amorphous SiO2 with 4.1 OH per nm², tricarbonyl(trimethylenemethane)ruthenium adsorbed on a full inhibitor layer of (tert-butyl)(dimethylamino)dimethylsilane (bound by SiMe2(tBu)(NMe2) + H* → SiC6H15* + C2H7N; 2.1 per nm²), 1.45 nm² cell, gas at 10 Pa
functional: transition-state theory on optB88-vdW//r2SCAN+rVV10
remark: not checked against measurements; one patch of a glass that a learned potential made; the slab has a lower form; with estimated vibrations
log10 θ_eq of the intact molecule at 250 °C, neglecting reactions: -5.7